DFT results

Calculations on the initial uptake of bis(cyclopentadienyl)ruthenium with no inhibitor on Si(100)-(2×1), with one NH2 and one H on each dimer, and every NH2 on the same side of the row versus amorphous SiO2 with 4.1 OH per nm² (precursor at 10 Pa) with transition-state theory on optB88-vdW//r2SCAN+rVV10 (no better than guessing on published processes) (remark: r2SCAN+rVV10 missed its lab check on sticking probabilities; first steps on ideal surfaces, not a film's selectivity; one patch of a glass that a learned potential made; the slab has a lower form; this approach missed its lab check on selectivity; uptake on nitrided Si may be too high) yield a log10 of the nitrided Si-to-SiO₂ uptake rate ratio (150 °C) of -4.9, a log10 of the nitrided Si-to-SiO₂ uptake rate ratio (250 °C) of -4.6 and a log10 of the nitrided Si-to-SiO₂ uptake rate ratio (350 °C) of -4.4.